Calculated properties

Crystal, Symmetry, Functional, Lowest optical-branch frequency at the BZ center (negative for an imaginary mode) [cm^-1]
Bi₂NiO₈Sn, C2/m, PET-OMat-S (machine-learned potential), -115.7